Simulation summary

o-HfO₂ (Pca2₁, #29), F_O–Ti_Hf pair, charge +2, spin 1/2, on the O site with 3 Hf at a mean 2.10 Å, about C1 symmetry, nucleus: O with 1 Ti at 1.88 Å and 2 Hf at 2.26 to 2.51 Å, 2.23 Å from the atom with the most spin by HSE (remark: the electron may be partly the host's own) => a_iso(¹⁷O) -51.1 MHz, ¹⁷O dipolar hyperfine coupling T (A∥ = a_iso + 2T) -61.9 MHz, ¹⁷O NQCC -5.45 MHz, asymmetry of the EFG tensor 0.55, N↑ − N↓ in the atom's Voronoi cell 0.387 electrons, site-projected net spin of s character (PAW sphere) 0.009 electrons
α-Al₂O₃, Ge_Al–N_O pair, charge -1, spin 1/2, about C1 symmetry, nucleus: O with 3 Al at 1.81 to 1.94 Å and 1 Ge at 2.20 Å, 2.2 Å from the atom with the most spin by r2SCAN on HSE06 geometries (remark: this charge is never the stable one; in a test radical the isotropic part was over 25% off the all-electron value) => a_iso(¹⁷O) -49.5 MHz, ¹⁷O dipolar hyperfine coupling T (A∥ = a_iso + 2T) -8.54 MHz